Within PBEsol, ZrN [Fm-3m] (in hydrostatic tension) (remark: past the first instability in r2SCAN) is found to have a hydrostatic tensile stress at a mean linear strain of 20% of 43.7 GPa.
tetragonal Al3Ta [I4/mmm, No. 139] (D0₂₂ lattice under isotropic (hydrostatic) tension) was studied in r²SCAN, where its hydrostatic tensile stress at a mean linear strain of 12% equals 23.9 GPa, its hydrostatic tensile stress at a mean linear strain of 14% equals 24.5 GPa, its hydrostatic tensile stress at a mean linear strain of 16% equals 24.6 GPa, its hydrostatic tensile stress at a mean linear strain of 18% equals 24.3 GPa and its hydrostatic tensile stress at a mean linear strain of 20% equals 23.6 GPa.